Simulation summary

* vacancy-compensated Er-doped Pca2₁ Hf₀.₅Zr₀.₅O₂, Er on 12.5% of cation sites and vacancies on 3.12% of O sites, stress-free, one quasi-random Hf14Zr14Er4O62 cell: HSE06 (remark: not checked against measurements) Hill bulk modulus 201 GPa, Hill shear modulus 90 GPa
* rutile SnO2 (space group P42/mnm), Ca on Sn's site: DD-RSH-CAM (remark: the carriers may be the host's own; a charge may not be stable; the host's gap may be too wide) transition level above valence band (+1/0) 1.10 eV, transition level below conduction band (+1/0) 3.04 eV
* surface dissociation step CH₂CC* + * → CHCC* + H* on Al/Ir-terminated IrAl(110): RPBE//rev-vdW-DF2 activation barrier from the adsorbed reactant 1.35 eV
* amorphous InGaZnO₄ generated with a cooling rate of 3 K/ps, O atom (bonded to 1 In, 1 Ga and 2 Zn; 3.06 Å from the defect) at interstitial H (charge -1; as H on metal; nearest metals Zn at 1.8 Å, In at 2.0 Å, In at 2.4 Å, Ga at 2.7 Å and Ga at 2.7 Å): r2SCAN (remark: such values missed their lab check; a learned potential made the glass; usually not the lowest form at this charge) quadrupole coupling C_Q of ¹⁷O -2.48 MHz, field-gradient asymmetry η 0.75
* NiSi (nickel silicide) (space group #62), V_Si–S complex, S next to 6 Ni and 2 Si, including the vacancy's formation, S taken from H2S with release of H2, removed Si referred to the pure element: r²SCAN+rVV10 on rescaled r²SCAN geometries (remark: not checked against measurements) solution energy (without zero-point energy) 1.15 eV, solution energy (with zero-point energy from r2SCAN) 1.06 eV
* C54 Si₂Ti, Ga-for-Ti substitution: r2SCAN (remark: not checked against measurements) relaxation volume 3.1 Å³, slope of the formation energy with tensile biaxial strain in the (001) plane -10 meV/%, slope of the formation energy with tensile strain under uniaxial stress along [100] 25 meV/%
* a single Cu adatom on Ge(100)-(2×1), with one H on each dimer atom, unreacted with the surface: rev-vdW-DF2 (remark: the same calculation in r2SCAN+rVV10 missed its lab check; an atom lies within the surface) binding energy against the free atom (positive if bound) 1.69 eV
* single gas-phase pair of neutral Ne and Mn atoms, lowest electronic state found: scalar-relativistic r²SCAN highest occupied orbital energy (0.4 Å apart) -4.49 eV, highest occupied orbital energy (0.45 Å apart) -4.67 eV, highest occupied orbital energy (0.5 Å apart) -4.78 eV, highest occupied orbital energy (0.6 Å apart) -4.82 eV, highest occupied orbital energy (0.7 Å apart) -4.64 eV, highest occupied orbital energy (0.8 Å apart) -4.26 eV
* Pt₂Si (platinum silicide) (space group #139): r2SCAN Bader charge of Pt (on the site beside 4 Si and 6 Pt) -0.80 e, Bader charge of Si (on the site beside 8 Pt) 1.59 e
* star-C4 adsorbed on Al/Rh-terminated RhAl(110), star-C4: three bare carbon atoms around a fourth: rev-vdW-DF2 (remark: this method missed its lab check) formation energy (against CH4(g) and H2(g)) 9.90 eV
* amorphous In-Ga oxide (In:Ga = 3:1), O atom (of a hydroxyl; neighbours Ga at 2.12 Å (which has 5 O), In at 2.23 Å (5 O), In at 2.25 Å (5 O); H at 0.989 Å; 0.99 Å from the defect) at interstitial H (charge +1; as a hydroxyl; nearest metals In at 2.4 Å, Ga at 2.6 Å, In at 2.7 Å, In at 2.9 Å and Ga at 3.2 Å): r2SCAN (remark: such values missed their lab check; a learned potential made the glass) quadrupole coupling C_Q of ¹⁷O -4.20 MHz, field-gradient asymmetry η 0.43
* additional palladium atom in the amorphous TaN matrix, relaxed from the largest voids, mean over sites: RPBE on r²SCAN geometries (remark: the same calculation in r2SCAN missed its lab check; a learned potential made the glass; the glass settled further at some sites; single hops understate the barrier to diffusion) barrier of the easiest single hop 1.83 eV, solution energy at the easiest hop's saddle (against bulk Pd) 2.42 eV